Computed values

## In6GaP5As2 (I4mm), +2.4% biaxial strain in the (001) plane, other dimensions held
PET-OMat-S (machine-learned potential) results
energy relative to the unstrained cell: 11.73 meV/atom
mean in-plane stress, positive in tension: 3.361 GPa

## Pt₅SnPb intermetallic (P4/mmm, tetragonal)
PET-MAD-S 1.6 (machine-learned potential) results
volume: 18.2 Å³/atom

## rocksalt HfN, (001) biaxial strain, ε = -1.6%
DFT (r2SCAN) results
density of states within about 0.2 eV of the Fermi level: 0.289 states/eV per atom
mean Fermi velocity: 11.25 10⁵ m/s
energy relative to the unstrained cell: 13.37 meV/atom
mean in-plane stress, positive in tension: -12.11 GPa

## BiSbTe₃ (C2/m, monoclinic), C2/m chemical order, 56% hetero-pairs
PBEsol+D3(BJ) results
computed band gap: 0.00 eV

## Pt₂SeTe₃ (P-1, triclinic)
DFT (r2SCAN) results
remark: doubtful: it includes the strain energy of another functional's geometry
energy of formation: -0.41 eV/atom

## Sn7CdO8 (Cm)
rev-vdW-DF2 results
density: 6.402 g/cm³
mean distance to the nearest neighbour: 2.170 Å
lattice constant a: 5.188 Å
lattice constant b: 4.578 Å
lattice constant c: 23.47 Å
β of the conventional cell: 94.39 °

## GeSe₆SiSn (P2, monoclinic)
SevenNet-0 (machine-learned potential) results
remark: without LO-TO splitting
top optical phonon: 472 cm-1

## AsITa (P-6m2, hexagonal), constrained to the TaPI lattice
DFT-PBE results
density of states within about 0.4 eV of the Fermi level: 0.672 states/eV per atom

## BiBr₃ (bismuth bromide), two-dimensional (2D) nanosheet
optB88-vdW results
ionization energy: 7.53 eV

## Pb₂SnRuO₆ (lead tin ruthenium oxide) (P4/mmm, tetragonal)
SevenNet-l3i5 (machine-learned potential) results
energy of formation: -1.10 eV/atom

## SnSi₁₁ (tin silicide) (P3m1, trigonal), (0001) biaxial strain, ε = -0.75%
DFT (r2SCAN) results
volume: 20.9 Å³/atom

## WMoSe4 (C2/m)
optB88-vdW results
hole mass (harmonic mean over directions): 0.862 m_e

## BiScO₃ (bismuth scandium oxide) (R3c, rhombohedral), pressure: 5 GPa
DFT-PBEsol results
elastic constant C33: 162.0 GPa
elastic constant C44: 57.51 GPa
Poisson's ratio (Hill average): 0.329
longitudinal speed of sound in a polycrystal: 5.240 km/s
transverse speed of sound in a polycrystal: 2.646 km/s
elastic Debye temperature: 376.4 K

## GeOSb₂Si (Cc, monoclinic), -1% [001] uniaxial strain
DFT-PBEsol results
lattice constant a: 11.33 Å
lattice constant b: 6.428 Å
lattice constant c: 6.376 Å
density: 5.155 g/cm³
mean distance to the nearest neighbour: 2.086 Å
shortest distance from O to its first shell of neighbours: 1.658 Å

## Cu₂NiSn intermetallic (Pm, monoclinic), +1% [100] uniaxial strain
DFT-PBE results
density of states within about 0.2 eV of the Fermi level: 0.444 states/eV per atom

## cubic PbZrO3 (Pm-3m)
LDA (VWN) results
computed smallest direct gap: 2.338 eV